When the protolytic elimination of HCl from Sn(CH₃O)₃Cl + CH₃OH to form Sn(CH₃O)₄ in the gas phase is calculated with transition-state theory with Eckart tunneling on PBE0-D3(BJ)//ωB97X-D3(BJ) (remark: the same calculation in ωB97M-V missed its lab check on rates), the log10 k at 100 °C (high-pressure limit, k in cm³ molecule⁻¹ s⁻¹) is -20.4, the log10 k at 200 °C (high-pressure limit, k in cm³ molecule⁻¹ s⁻¹) is -19.0, the log10 k at 300 °C (high-pressure limit, k in cm³ molecule⁻¹ s⁻¹) is -18.2 and the log10 k at 400 °C (high-pressure limit, k in cm³ molecule⁻¹ s⁻¹) is -17.6.